Simulation summary

| compound | theory | remark | result |
|---|---|---|---|
| zirconium adatom on molybdenum (211) | transition-state theory on RPBE with r2SCAN+rVV10's prefactor | the same calculation in r2SCAN+rVV10 missed its lab check on barriers | rate per path of hopping in the easiest direction (25 °C) 500000 s⁻¹; rate per path of hopping in the easiest direction (100 °C) 1.1e+07 s⁻¹; rate per path of hopping in the easiest direction (250 °C) 3.7e+08 s⁻¹; rate per path of hopping in the easiest direction (400 °C) 2.6e+09 s⁻¹ |
| F monomer on bare NiAl(110) | transition-state theory on r2SCAN+rVV10 | this method missed its lab check on barriers; only a scale, as the barrier is under 3 kT | rate per path of hopping in the easiest direction (100 °C) 1.5e+11 s⁻¹; rate per path of hopping in the easiest direction (250 °C) 3.3e+11 s⁻¹; rate per path of hopping in the easiest direction (400 °C) 5.2e+11 s⁻¹ |
| Mn adatom on bare WC(0001), W-terminated | transition-state theory on r2SCAN+rVV10 | this method missed its lab check on barriers; functionals disagree on its spin | rate per path of hopping in the easiest direction (25 °C) 1.8e+10 s⁻¹; rate per path of hopping in the easiest direction (100 °C) 4.3e+10 s⁻¹ |
| gold adatom on palladium (100) | transition-state theory on PBEsol | the same calculation in r2SCAN+rVV10 missed its lab check on barriers | rate per path of hopping in the easiest direction (25 °C) 2.6 s⁻¹; rate per path of hopping in the easiest direction (100 °C) 650 s⁻¹; rate per path of hopping in the easiest direction (250 °C) 350000 s⁻¹; rate per path of hopping in the easiest direction (400 °C) 1.1e+07 s⁻¹ |
| a single Sn adatom on Si(111), with one Cl on each top Si atom | transition-state theory on r2SCAN+rVV10 | this method missed its lab check on barriers; a lower route may have been missed; the adatom is metastable, as it's lower once it enters or rearranges the surface; may depend on the cell and k-mesh | rate per path of hopping in the easiest direction (25 °C) 100000 s⁻¹; rate per path of hopping in the easiest direction (100 °C) 3.3e+06 s⁻¹; rate per path of hopping in the easiest direction (250 °C) 1.7e+08 s⁻¹; rate per path of hopping in the easiest direction (400 °C) 1.5e+09 s⁻¹ |
| hydrogen adatom on iron (100) | transition-state theory on r2SCAN+rVV10 with RPBE's prefactor | this method missed its lab check on barriers | rate per path of hopping in the easiest direction (25 °C) 2.1e+11 s⁻¹; rate per path of hopping in the easiest direction (100 °C) 4.7e+11 s⁻¹ |
| isolated In atom on bare Ge(100) with tilted surface dimers in p(2×2) order | transition-state theory on r2SCAN+rVV10 | this method missed its lab check on barriers; may depend on the cell and k-mesh; the prefactor is assumed, and may be tenfold off | rate per path of hopping in the easiest direction (25 °C) 1.4e+09 s⁻¹; rate per path of hopping in the easiest direction (100 °C) 6.4e+09 s⁻¹; rate per path of hopping in the easiest direction (250 °C) 3.5e+10 s⁻¹; rate per path of hopping in the easiest direction (400 °C) 8.9e+10 s⁻¹ |
| a single Fe adatom on Pt(100) | transition-state theory on PBEsol with r2SCAN+rVV10's prefactor | the same calculation in r2SCAN+rVV10 missed its lab check on barriers | rate per path of hopping in the easiest direction (25 °C) 5.8e-09 s⁻¹; rate per path of hopping in the easiest direction (100 °C) 9.1e-05 s⁻¹; rate per path of hopping in the easiest direction (250 °C) 5.5 s⁻¹; rate per path of hopping in the easiest direction (400 °C) 2500 s⁻¹ |
| a single Au adatom on Rh(111) | transition-state theory on PBEsol | the same calculation in r2SCAN+rVV10 missed its lab check on barriers; only a scale, as the barrier is under 3 kT | rate per path of hopping in the easiest direction (400 °C) 1.1e+11 s⁻¹ |
| a single P adatom on Al(100) | transition-state theory on RPBE with r2SCAN+rVV10's prefactor | the same calculation in r2SCAN+rVV10 missed its lab check on barriers | rate per path of hopping in the easiest direction (25 °C) 0.019 s⁻¹; rate per path of hopping in the easiest direction (100 °C) 14 s⁻¹; rate per path of hopping in the easiest direction (250 °C) 27000 s⁻¹; rate per path of hopping in the easiest direction (400 °C) 1.7e+06 s⁻¹ |
| single-atom Ta on H-saturated diamond(111) (one H per top-layer C) | transition-state theory on HSE06//r2SCAN+rVV10 | the same calculation in r2SCAN+rVV10 missed its lab check on barriers; the prefactor is assumed, and may be tenfold off; only a scale, as the barrier is under 3 kT | rate per path of hopping in the easiest direction (25 °C) 1.9e+12 s⁻¹; rate per path of hopping in the easiest direction (100 °C) 3.1e+12 s⁻¹; rate per path of hopping in the easiest direction (250 °C) 5.6e+12 s⁻¹; rate per path of hopping in the easiest direction (400 °C) 8.4e+12 s⁻¹ |
| a single Cr adatom on Re(0001) | transition-state theory on RPBE with r2SCAN+rVV10's prefactor | the same calculation in r2SCAN+rVV10 missed its lab check on barriers; functionals disagree on its spin; only a scale, as the barrier is under 3 kT | rate per path of hopping in the easiest direction (250 °C) 1.7e+11 s⁻¹; rate per path of hopping in the easiest direction (400 °C) 2.9e+11 s⁻¹ |
| antimony adatom on iridium (111) | transition-state theory on r2SCAN+rVV10 | this method missed its lab check on barriers | rate per path of hopping in the easiest direction (25 °C) 5.7e+06 s⁻¹; rate per path of hopping in the easiest direction (100 °C) 7.6e+07 s⁻¹; rate per path of hopping in the easiest direction (250 °C) 1.4e+09 s⁻¹; rate per path of hopping in the easiest direction (400 °C) 7.4e+09 s⁻¹ |
| a single Sb adatom on 4H-SiC(0001), with one H on each top Si atom | transition-state theory on PBEsol with r2SCAN+rVV10's prefactor | the same calculation in r2SCAN+rVV10 missed its lab check on barriers; it may desorb before it hops; it has partly or wholly broken a bond of the surface | rate per path of hopping in the easiest direction (25 °C) 8.1e-19 s⁻¹; rate per path of hopping in the easiest direction (100 °C) 1.9e-12 s⁻¹; rate per path of hopping in the easiest direction (250 °C) 3.5e-05 s⁻¹; rate per path of hopping in the easiest direction (400 °C) 0.37 s⁻¹ |
| isolated Al atom adsorbed on the basal plane of single-layer 1T-ZrS2 | transition-state theory on r2SCAN+rVV10 | this method missed its lab check on barriers; may depend on the cell and k-mesh | rate per path of hopping in the easiest direction (25 °C) 7.6e+08 s⁻¹; rate per path of hopping in the easiest direction (100 °C) 4.2e+09 s⁻¹; rate per path of hopping in the easiest direction (250 °C) 3e+10 s⁻¹; rate per path of hopping in the easiest direction (400 °C) 8.9e+10 s⁻¹ |
| adsorbed Ti monomer on compressively strained W(110) (3%, biaxial) | transition-state theory on r2SCAN+rVV10 | not checked against measurements | rate per path of hopping in the easiest direction (25 °C) 65000 s⁻¹; rate per path of hopping in the easiest direction (100 °C) 2.3e+06 s⁻¹; rate per path of hopping in the easiest direction (250 °C) 1.3e+08 s⁻¹; rate per path of hopping in the easiest direction (400 °C) 1.3e+09 s⁻¹ |
| a single Al adatom on monolayer MoTe2 | transition-state theory on HSE06//r2SCAN+rVV10 with r2SCAN+rVV10's prefactor | the same calculation in r2SCAN+rVV10 missed its lab check on barriers | rate per path of hopping in the easiest direction (25 °C) 1.3e+08 s⁻¹; rate per path of hopping in the easiest direction (100 °C) 1.1e+09 s⁻¹; rate per path of hopping in the easiest direction (250 °C) 1.3e+10 s⁻¹; rate per path of hopping in the easiest direction (400 °C) 5e+10 s⁻¹ |
| In adatom on bare TiN(111), Ti-terminated | transition-state theory on rev-vdW-DF2 | the same calculation in r2SCAN+rVV10 missed its lab check on barriers; the search for paths was incomplete; the program warned about an electronic state; only a scale, as the barrier is under 3 kT | rate per path of hopping in the easiest direction (100 °C) 8.7e+10 s⁻¹; rate per path of hopping in the easiest direction (250 °C) 2e+11 s⁻¹; rate per path of hopping in the easiest direction (400 °C) 3.2e+11 s⁻¹ |
| Nb monomer on bare AlN(10-10) | transition-state theory on r2SCAN+rVV10 | this method missed its lab check on barriers; assumes that the spin changes freely along the path; functionals disagree on its spin | rate per path of hopping in the easiest direction (25 °C) 2.3 s⁻¹; rate per path of hopping in the easiest direction (100 °C) 640 s⁻¹; rate per path of hopping in the easiest direction (250 °C) 380000 s⁻¹; rate per path of hopping in the easiest direction (400 °C) 1.3e+07 s⁻¹ |
| single Fe atom adsorbed on monolayer WS2 | transition-state theory on r2SCAN+rVV10 | this method missed its lab check on barriers | rate per path of hopping in the easiest direction (25 °C) 0.041 s⁻¹; rate per path of hopping in the easiest direction (100 °C) 30 s⁻¹; rate per path of hopping in the easiest direction (250 °C) 54000 s⁻¹; rate per path of hopping in the easiest direction (400 °C) 3.5e+06 s⁻¹ |
| isolated Co atom adsorbed on Ru(0001) covered by two pseudomorphic Pd overlayers | transition-state theory on PBEsol with r2SCAN+rVV10's prefactor | not checked against measurements; the added element's arrangement is assumed | rate per path of hopping in the easiest direction (25 °C) 1.2e+10 s⁻¹; rate per path of hopping in the easiest direction (100 °C) 3.2e+10 s⁻¹ |
| C monomer on bare RuAl(110) | transition-state theory on r2SCAN+rVV10 with rev-vdW-DF2's prefactor | this method missed its lab check on barriers; the program warned about an electronic state; the slab's magnetism may be an artefact | rate per path of hopping in the easiest direction (25 °C) 9.8e-18 s⁻¹; rate per path of hopping in the easiest direction (100 °C) 8.9e-12 s⁻¹; rate per path of hopping in the easiest direction (250 °C) 5.5e-05 s⁻¹; rate per path of hopping in the easiest direction (400 °C) 0.32 s⁻¹ |
| isolated Co atom adsorbed on the basal plane of single-layer 1T-PtS2 | transition-state theory on PBEsol with r2SCAN+rVV10's prefactor | the same calculation in r2SCAN+rVV10 missed its lab check on barriers | rate per path of hopping in the easiest direction (25 °C) 9.6e+06 s⁻¹; rate per path of hopping in the easiest direction (100 °C) 1.3e+08 s⁻¹; rate per path of hopping in the easiest direction (250 °C) 2.7e+09 s⁻¹; rate per path of hopping in the easiest direction (400 °C) 1.4e+10 s⁻¹ |
| isolated W atom on Cu(100) precovered with 1/4 monolayer of N | transition-state theory on r2SCAN+rVV10 | not checked against measurements; the adatom is metastable, as it's lower once it enters or rearranges the surface; the added element's arrangement is assumed; the prefactor is assumed, and may be tenfold off | rate per path of hopping in the easiest direction (25 °C) 1.2e-15 s⁻¹; rate per path of hopping in the easiest direction (100 °C) 5.5e-10 s⁻¹; rate per path of hopping in the easiest direction (250 °C) 0.0017 s⁻¹; rate per path of hopping in the easiest direction (400 °C) 7.4 s⁻¹ |